Computed values

monoclinic Pb4Hg2Se4TeS (Cm) | HSE12 | calculated bandgap 0.8 eV
Ba2Hg3Ga (Pmm2) | DFT (PBEsol) | E_f -0.5 eV atom⁻¹
tetragonal MoNiSi2 (P4/nmm) | r²SCAN-L | E_f -0.4 eV atom⁻¹
tetragonal MgPd5Se (P4/mmm), fixed MgPd5Te cell | DFT (r2SCAN) | density of states N(E) averaged over approximately EF ± 0.2 eV 0.326 states/eV per atom
rhombohedral SnTi2Se6 (R-3) | r²SCAN+D3(BJ) | density of states N(E) averaged over approximately EF ± 0.2 eV 0.209 states/eV per atom
W2RhAg (I4/mmm) | MACE-MPA-0 (machine-learned potential) | c44 132.5 GPa | VRH Poisson's ratio 0.381
InGa4AlAs6 (P3m1) | PET-MAD-S 1.6 (machine-learned potential) | volume per atom 24 Å^3/atom
Li3Ru (P63/mmc), on the lattice of Mg3Ru | hybrid DFT (HSE06) | net magnetization 0.4 Bohr magnetons per atom
orthorhombic In4GaP4Sb (Imm2), at 6 GPa | PET-MAD-S 1.6 (machine-learned potential) | lowest zone-centre optic mode frequency (negative when imaginary) 26.56 1/cm
MgBeZn2Te4 (R3m) | TASK | calculated bandgap 3.0 eV
trigonal LaAuZnSb2 (P3m1) | PET-OMat-S (machine-learned potential) | lowest zone-centre optic mode frequency (negative when imaginary) 51.75 1/cm
rhombohedral PdGeF6 (R-3m) | DFT (PBEsol) (remark: without LO-TO splitting) | top zone-centre optical mode 581 1/cm